First-principles data

Calculations on the (100) facet of Y3Sc2InN6 [C2/m] (5.0 Å thin film) with DFT-r2SCAN yield a mean distance to the nearest neighbour of 2.269 Å, a distance between the film's outermost nuclei of 3.478 Å and a shortest distance between two atoms of 2.145 Å. With DFT-r2SCAN, we obtain for the (001) facet of Al [P4132] (6.9 Å thin film) a mean distance to the nearest neighbour of 2.700 Å, a distance between the film's outermost nuclei of 6.083 Å and a shortest distance between two atoms of 2.617 Å. Calculations on the (110) surface of Mo2Pd3 [I4/mmm] (3.8 Å film) with DFT-r2SCAN yield a mean distance to the nearest neighbour of 2.575 Å, a distance between the film's outermost nuclei of 1.963 Å and a shortest distance between two atoms of 2.476 Å. Calculations on a (0001) film of NbNi3 (about 13 Å thick, with Ta for the outermost Nb) with DFT-PBEsol yield a mean distance to the nearest neighbour of 2.508 Å, a height between the outermost atoms of 10.58 Å and a distance from a replaced site to the nearest atom of the rest of the film of 2.539 Å.